DFT results

compound & system & theory & N local vibrational mode (LVM) frequency, lowest of three, host frozen [cm^-1] & middle of the three vibrational frequencies of N (host atoms fixed) [cm^-1] & wavenumber ν̃ of the highest of three localised nitrogen vibrations in a static lattice [cm^-1] \\
\hline
interstitial N in the subsurface of Si/Ti-terminated TiSi(210) & axes b < c < a, 1.0 N atoms/nm², most stable site up to 2.15 Å deep & rev-vdW-DF2 & 397 & 437 & 593 \\
atomic N on the Si/Ti-terminated C54-TiSi2(131) surface & axes a < b < c, the most weakly bound atom of an adsorbed layer of 5.4 N atoms/nm² (4 per cell), with the others left on the surface, most stable site & rev-vdW-DF2 & 439 & 491 & 640 \\